Computed values

Zr(NEtMe)4 adsorbed on Si(100)-(2×1), with one OH and one H on each dimer, and every OH on the same side of the row, coverage 0.42 per nm², reacted: ZrC12H33N4 (with H from the surface, on O) / HSE06-D3//r²SCAN+rVV10 (remark: not checked against measurements; other products may be lower) / reactive adsorption energy from the gas (negative if exothermic) -2.52 eV